DFT results

1. Mg3RhGa2 in Immm, +2% uniaxial strain along [100]: PBEsol+DMFT calculated band gap E_g 0.00 eV